Q: What does transition-state theory on optB88-vdW//r²SCAN+rVV10 (no better than guessing on published processes) give for the initial uptake of (1-ethyl-1,4-cyclohexadiene)(ethylbenzene)ruthenium after the inhibitor aniline (100 Pa; a layer with a one-molecule gap in each cell wherever it stays) on bare TiN(100) versus amorphous SiO2 with 4.1 OH per nm² (precursor at 10 Pa) (remark: r2SCAN+rVV10 missed its lab check on sticking probabilities; first steps on ideal surfaces, not a film's selectivity; one patch of a glass that a learned potential made; the limits are for a further step that takes 1 s or no time; the reference surface relaxed to a lower form; the slab has a lower form; this approach missed its lab check on selectivity; uptake on SiO2 is rough; uptake on TiN(100) is rough)?
A: The lower bound of log10 of the TiN(100)-to-SiO₂ uptake-rate ratio at 250 °C is -18.8, the lower bound of log10 of the TiN(100)-to-SiO₂ uptake-rate ratio at 350 °C is -16.6, the upper limit of the common logarithm of the ratio of the uptake rate on the (100) surface of TiN to that on SiO₂ at 250 °C is -14.2 and the upper limit of the common logarithm of the ratio of the uptake rate on the (100) surface of TiN to that on SiO₂ at 350 °C is -10.7.